[hybrid DFT (HSE06)] lead vanadium chloride Pb₂VCl₆ [R-3, no. 148]: calculated least direct gap = 2.54 eV, calculated band gap with spin-orbit coupling = 1.98 eV
[r2SCAN shifted to the HSE06 gap] SnCO₃ [Pnma, no. 62]: onset of direct absorption at 1 per μm = 4.44 eV, calculated onset above band gap = 0.74 eV, onset of direct absorption at 10 per μm = 4.45 eV, direct absorption at 589 nm = 0.00 per μm, efficiency of an ideal solar cell 0.5 μm thick by direct absorption = 0.0 %